Computed values

hexagonal lanthanum oxide in P-3m1, trigonal, La-site Co (Co_La), charge -1, spin 3/2, about C3v symmetry, nucleus: La with 7 O at 2.37 to 2.84 Å, 3.92 Å from the atom with the most spin, mean of 6 alike / PBEsol on HSE06 geometries (remark: hardly checked against measurements for such a metal; the isotropic part lacks core polarization) / isotropic ¹³⁹La hyperfine coupling a 4.88 MHz / axial ¹³⁹La hyperfine coupling b (A∥ = a + 2b) 0.69 MHz